W at the Σ5 (310)[001] symmetric tilt boundary in body-centred cubic Mo, areal solute density 1.27 atoms/nm²
functional: DFT (r2SCAN)
remark: this method missed its lab check; the solute's site lies off the boundary plane
strongest-binding-site segregation energy, relative to the most stable site in bulk Mo (negative if bound): 0.02 eV